r²SCAN predicts that Ti4Ca3SrO12 in No. 6 has a rigidity modulus of 89.6 GPa, a modulus of elasticity of 227 GPa, a ν of 0.27, a mass density of 4.32 g/cc, an incompressibility K of 161 GPa and an elastic anisotropy (universal index) of 0.22.
r2SCAN+rVV10 predicts that La3SbAsO in No. 11 has a rigidity modulus of 33.9 GPa, a modulus of elasticity of 84.6 GPa, a ν of 0.25, a mass density of 5.84 g/cc, an incompressibility K of 55.4 GPa and an elastic anisotropy (universal index) of 0.69.
r²SCAN predicts that NiCo2Fe6Y3 in No. 166 has a rigidity modulus of 56.1 GPa, a modulus of elasticity of 144 GPa, a ν of 0.29, a mass density of 6.94 g/cc, an incompressibility K of 112 GPa and an elastic anisotropy (universal index) of 0.15.
r²SCAN gives Ti3GeC in No. 63 a rigidity modulus of 106 GPa, a modulus of elasticity of 262 GPa, a ν of 0.24, a mass density of 5.47 g/cc, an incompressibility K of 165 GPa and an elastic anisotropy (universal index) of 0.61.
r2SCAN+rVV10 predicts that Na3Ca3AlAs4 in P63mc has a rigidity modulus of 24.0 GPa, a modulus of elasticity of 60.4 GPa, a ν of 0.26, a mass density of 3.15 g/cc, an incompressibility K of 41.7 GPa and an elastic anisotropy (universal index) of 0.10.
r²SCAN gives Co5Pd in C2/m a rigidity modulus of 88.1 GPa, a modulus of elasticity of 230 GPa, a ν of 0.31, a mass density of 9.55 g/cc, an incompressibility K of 197 GPa and an elastic anisotropy (universal index) of 1.5.
r²SCAN gives Al6MoNb in No. 123 a rigidity modulus of 110 GPa, a modulus of elasticity of 262 GPa, a ν of 0.19, a mass density of 4.74 g/cc, an incompressibility K of 142 GPa and an elastic anisotropy (universal index) of 0.29.
r2SCAN+U predicts that V3SrO7 in No. 59 has a rigidity modulus of 23.0 GPa, a modulus of elasticity of 60.2 GPa, a ν of 0.31, a mass density of 3.92 g/cc, an incompressibility K of 34.8 GPa and an elastic anisotropy (universal index) of 21.
r²SCAN predicts that ScHf3Co4 in Pmmm has a rigidity modulus of 82.3 GPa, a modulus of elasticity of 207 GPa, a ν of 0.26, a mass density of 10.7 g/cc, an incompressibility K of 142 GPa and an elastic anisotropy (universal index) of 0.01.
r²SCAN gives Al2Si2O7 in No. 12 a rigidity modulus of 75.9 GPa, a modulus of elasticity of 202 GPa, a ν of 0.33, a mass density of 3.43 g/cc, an incompressibility K of 179 GPa and an elastic anisotropy (universal index) of 2.9. In experiments on Al2Si2O7 (metakaolinite), the density is 2.6 g/cm³ (298 K).
r²SCAN predicts that InGa in P21/m has a rigidity modulus of 12.2 GPa, a modulus of elasticity of 33.9 GPa, a ν of 0.38, a mass density of 6.82 g/cc, an incompressibility K of 48.7 GPa and an elastic anisotropy (universal index) of 4.7.
r2SCAN+rVV10 gives KAlTe2 in I4/mcm a rigidity modulus of 16.0 GPa, a modulus of elasticity of 39.2 GPa, a ν of 0.23, a mass density of 4.21 g/cc, an incompressibility K of 23.2 GPa and an elastic anisotropy (universal index) of 0.40.